Within r2SCAN+rVV10, SnSb₂Te₃ [P-3m1, no. 164] is found to have a rigidity modulus of 8 GPa and a Young's modulus (Y) of 24 GPa. Within r2SCAN+rVV10, HgSnSe [Cmme, no. 67] is found to have a rigidity modulus of 11 GPa and a Young's modulus (Y) of 30 GPa.